Task: estimate the PBEsol result for AgNiCo3Nb (No. 160).
Answer: energy of mixing from NbCo4Ag and NbNi4Ag in the F-43m structure 6.150 meV/atom, shear modulus (Hill average) 103.1 GPa, Young's modulus (Hill average) 267.1 GPa, highest zone-centre vibration of the computed cell 394.6 cm⁻¹, Poisson's ratio (Hill average) 0.295 and longitudinal speed of sound in a polycrystal 5.993 km/s